Relaxed structures from a DFT study of P on C's site in B4C (Cm)

They can include metastable forms and reference structures, such as a clean host or a free molecule. Learned potentials proposed many of the starting structures, and made any amorphous part.

A periodic cell (B96C23P, charge -1), relaxed in r2SCAN with forces of up to 0.28 eV/Å left:
120
Lattice="-4.8622 0 8.8409 -8.7521 -5.594 -0.0004 8.7521 -5.594 0.0004" pbc="T T T"
B -4.361 -8.394 0.001
B 0.891 -9.742 0.49
B 0.859 -7.022 0.511
B 5.258 -6.96 0.516
B -3.486 -6.944 0.527
B -3.489 -4.255 0.519
B 0.85 -4.175 0.519
B 5.255 -4.234 0.523
B 0.892 -1.437 0.503
B -1.994 -9.291 1.349
B -1.999 -7.495 1.339
B -6.343 -6.495 1.312
B 2.373 -6.498 1.341
B -6.341 -4.688 1.302
B 2.373 -4.702 1.341
B -1.994 -3.703 1.35
B -1.988 -1.902 1.345
B -0.55 -10.265 1.394
B -4.935 -7.486 1.412
B 3.805 -7.484 1.41
B -0.587 -6.507 1.429
B -0.587 -4.693 1.431
B -4.93 -3.699 1.407
B 3.801 -3.705 1.425
B -0.552 -0.912 1.402
B 0.989 -9.747 2.221
B 0.987 -1.43 2.236
B -3.441 -6.97 2.267
B 0.931 -7.023 2.273
B 5.314 -6.969 2.26
B -3.434 -4.215 2.268
B 0.934 -4.178 2.27
B 5.313 -4.221 2.263
B -6.877 -5.586 2.74
B -2.576 -8.378 2.777
B -8.626 -5.584 2.754
B 1.819 -5.6 2.793
B -2.56 -2.794 2.79
B -4.369 -8.398 2.89
B 0.018 -5.598 2.9
B -4.359 -2.791 2.886
C 5.401 -5.595 3.05
C 1.038 -8.411 3.111
C -3.304 -5.592 3.097
C 1.056 -2.79 3.093
B -0.316 -8.396 3.601
B -4.64 -5.601 3.585
B -0.287 -2.782 3.581
B 4.115 -5.619 3.658
C -1.668 -8.338 4.078
C -5.984 -5.593 4.08
C 2.748 -5.599 4.097
C -1.622 -2.796 4.093
C -5.093 -8.395 4.388
B -2.434 -5.581 4.419
C -0.699 -5.591 4.395
B 6.152 -5.591 4.442
B -6.82 -2.802 4.431
C -5.085 -2.787 4.378
B 1.926 -2.809 4.426
P -9.29 -5.434 4.481
B -1.756 -9.688 4.93
B -5.955 -6.964 4.947
B -1.574 -7.006 4.942
B -5.896 -4.22 4.949
B -1.552 -4.16 4.947
B 2.805 -4.245 4.949
B 2.803 -6.956 4.95
B -1.606 -1.441 4.971
B -4.454 -9.287 5.769
B -4.44 -7.489 5.753
B -0.057 -6.505 5.77
B -2.99 -4.675 5.85
B -0.05 -4.707 5.768
B -4.386 -3.672 5.757
B -4.433 -1.889 5.755
B -3.07 -10.285 5.851
B -7.377 -7.553 5.9
B 1.376 -7.49 5.863
B -8.794 -6.627 5.94
B -3.013 -6.492 5.853
B -7.28 -3.688 5.927
B 1.38 -3.734 5.864
B -3.063 -0.895 5.854
B -8.366 -4.916 6.182
B -10.141 -4.186 6.643
B -5.86 -6.95 6.695
B -1.493 -7.02 6.691
B 2.894 -6.967 6.696
B -5.754 -4.214 6.696
B -1.484 -4.181 6.697
B 2.887 -4.221 6.698
B -1.522 -1.439 6.735
B -4.987 -8.381 7.207
B -0.618 -5.601 7.215
B -4.944 -2.787 7.203
B -6.768 -8.401 7.341
B -11.206 -5.594 7.313
B -9.46 -5.634 7.349
B -2.42 -5.6 7.326
B -6.722 -2.787 7.345
C -1.331 -8.405 7.496
C -5.797 -5.577 7.495
C 3.026 -5.594 7.514
B -7.316 -5.476 7.529
C -1.357 -2.828 7.536
B -2.674 -8.415 7.965
B 1.681 -5.594 7.985
B -2.689 -2.817 8.018
C -4.016 -8.381 8.478
C 0.344 -5.596 8.495
C -4.027 -2.801 8.507
C -8.433 -5.614 8.555
C -7.497 -8.386 8.821
C -11.884 -5.591 8.792
B -4.953 -5.603 8.822
C -3.161 -5.597 8.81
B 3.897 -5.593 8.823
B -9.219 -2.803 8.825
C -7.48 -2.808 8.819
